Computed values

Within r2SCAN meta-GGA, a half-Heusler NbIrGe(3 1 1) slab (F-43m, no. 216) (remark: may be polar) is found to have a surface energy per unit area of 2.67 J m⁻². a Mg8Bi7(10-11) slab (P-3m1, no. 164) was studied in r2SCAN+rVV10, where its surface energy per unit area equals 0.50 J m⁻². Within r2SCAN meta-GGA, a LaNi2Ir3(21-32) slab (P6/mmm, no. 191) (non-spin-polarized) is found to have a surface energy per unit area of 2.22 J m⁻². a MgAl6SiAs8(1 1 0) slab (Pmn21, no. 31) was studied in r2SCAN meta-GGA, where its surface energy per unit area equals 0.68 J m⁻².